At the DFT-PBE level, BaSrSnTiO6 (F-43m) (remark: doubtful: the cell and its end members may not have kept one structure) shows a formation energy referenced to the Fm3̄m phases of Ba₂SnTiO₆ and Sr₂SnTiO₆ of 4.552 meV/atom.